Simulation summary

Q: What does r2SCAN meta-GGA give for B6Fe3Y4 [C2/m]?
A: The slope of ln(magnetic moment) vs. ln(volume) is 1.33 and the bulk modulus B is 99.5 GPa.

Task: estimate the r²SCAN+rVV10 result for SeV2 [P4/nmm].
Answer: slope of ln(magnetic moment) vs. ln(volume) 2.96 and bulk modulus B 60.3 GPa

Task: estimate the r2SCAN meta-GGA result for Co2MgNb2 [P4/mbm].
Answer: slope of ln(magnetic moment) vs. ln(volume) 3.55 and bulk modulus B 146 GPa

Task: estimate the r2SCAN meta-GGA result for MgMn4Nb [F-43m].
Answer: slope of ln(magnetic moment) vs. ln(volume) 2.13 and bulk modulus B 60.2 GPa

Q: What does r2SCAN meta-GGA give for Ga3Hf5 [P63/mcm]?
A: The slope of ln(magnetic moment) vs. ln(volume) is 1.98 and the bulk modulus B is 128 GPa.

Task: estimate the r2SCAN meta-GGA result for Co2AgAl3 [P4/mmm].
Answer: slope of ln(magnetic moment) vs. ln(volume) 2.53 and bulk modulus B 141 GPa

Q: What does r²SCAN+U give for CsFePO4·6H2O [Imm2]?
A: The slope of ln(magnetic moment) vs. ln(volume) is 0.00 and the bulk modulus B is 42.9 GPa.

Q: What does r2SCAN meta-GGA give for CrGa2 [P4/mmm]?
A: The slope of ln(magnetic moment) vs. ln(volume) is 1.57 and the bulk modulus B is 72.4 GPa.

Q: What does r2SCAN meta-GGA give for YCoRh [Imma]?
A: The slope of ln(magnetic moment) vs. ln(volume) is 1.10 and the bulk modulus B is 133 GPa.

Q: What does r2SCAN meta-GGA give for YMn6Ge6 [P6/mmm]?
A: The slope of ln(magnetic moment) vs. ln(volume) is 1.03 and the bulk modulus B is 131 GPa.

Task: estimate the r2SCAN meta-GGA result for C5Fe3Y4 [C2/m].
Answer: slope of ln(magnetic moment) vs. ln(volume) 1.31 and bulk modulus B 110 GPa

Task: estimate the r2SCAN meta-GGA result for Pt6Ti5Zn [Immm].
Answer: slope of ln(magnetic moment) vs. ln(volume) 0.81 and bulk modulus B 206 GPa

Task: estimate the r2SCAN meta-GGA result for MnS4Zr2 [Cm].
Answer: slope of ln(magnetic moment) vs. ln(volume) 0.97 and bulk modulus B 58.2 GPa

Q: What does r2SCAN meta-GGA give for Mo2Pt9Zn [P4/mmm]?
A: The slope of ln(magnetic moment) vs. ln(volume) is 0.83 and the bulk modulus B is 258 GPa.

Q: What does r2SCAN meta-GGA give for RhRuSc6 [I4/mmm]?
A: The slope of ln(magnetic moment) vs. ln(volume) is -0.08 and the bulk modulus B is 75.9 GPa.

Task: estimate the r²SCAN+rVV10 result for Se5V [Cmcm].
Answer: slope of ln(magnetic moment) vs. ln(volume) 0.56 and bulk modulus B 25.8 GPa

Task: estimate the r2SCAN meta-GGA result for As3V5 [I4/mcm].
Answer: slope of ln(magnetic moment) vs. ln(volume) 7.65 and bulk modulus B 115 GPa

Q: What does r2SCAN meta-GGA give for Al2Tm3 [P42/mnm] (remark: 4f moments left out)?
A: The slope of ln(magnetic moment) vs. ln(volume) is -0.11 and the bulk modulus B is 67.1 GPa.

Q: What does r2SCAN meta-GGA give for CuGa2Y8 [C2/m]?
A: The slope of ln(magnetic moment) vs. ln(volume) is 4.52 and the bulk modulus B is 50.3 GPa.

Q: What does r2SCAN meta-GGA give for Au2Gd [I4/mmm]?
A: The slope of ln(magnetic moment) vs. ln(volume) is 0.02 and the bulk modulus B is 99.9 GPa.

Q: What does r2SCAN meta-GGA give for FeS6Ta3 [P6322]?
A: The slope of ln(magnetic moment) vs. ln(volume) is 0.15 and the bulk modulus B is 82.9 GPa.

Task: estimate the r²SCAN+U result for EuMn2O5 [Pbam].
Answer: slope of ln(magnetic moment) vs. ln(volume) 0.21 and bulk modulus B 158 GPa

Task: estimate the r²SCAN+U result for CaFe5O15Sr4 [P4/m].
Answer: slope of ln(magnetic moment) vs. ln(volume) 0.25 and bulk modulus B 166 GPa

Task: estimate the r2SCAN meta-GGA result for Co3La2NiSi4 [P-4m2].
Answer: slope of ln(magnetic moment) vs. ln(volume) 1.96 and bulk modulus B 113 GPa

Q: What does r2SCAN meta-GGA give for Sr8Rh3NbO16 [I-42m]?
A: The slope of ln(magnetic moment) vs. ln(volume) is 0.29 and the bulk modulus B is 138 GPa.

Q: What does r2SCAN meta-GGA give for CoPtZr4 [I422]?
A: The slope of ln(magnetic moment) vs. ln(volume) is 4.26 and the bulk modulus B is 123 GPa.

Task: estimate the r2SCAN meta-GGA result for MnPt5Cu4 [Pmma].
Answer: slope of ln(magnetic moment) vs. ln(volume) 0.39 and bulk modulus B 198 GPa

Q: What does r2SCAN meta-GGA give for Y12Al7Ge [I4/mcm]?
A: The slope of ln(magnetic moment) vs. ln(volume) is 1.00 and the bulk modulus B is 61.6 GPa.

Q: What does r2SCAN meta-GGA give for BaCoGe2Ni [I-4m2]?
A: The slope of ln(magnetic moment) vs. ln(volume) is 1.04 and the bulk modulus B is 57.9 GPa.

Q: What does r2SCAN meta-GGA give for FeGe3Nb4 [I4/mcm]?
A: The slope of ln(magnetic moment) vs. ln(volume) is 0.83 and the bulk modulus B is 181 GPa.

Task: estimate the r2SCAN meta-GGA result for CFe2PSc [Cmcm].
Answer: slope of ln(magnetic moment) vs. ln(volume) 2.50 and bulk modulus B 146 GPa

Q: What does r2SCAN meta-GGA give for Co5LiS8 [F-43m]?
A: The slope of ln(magnetic moment) vs. ln(volume) is 1.32 and the bulk modulus B is 97.9 GPa.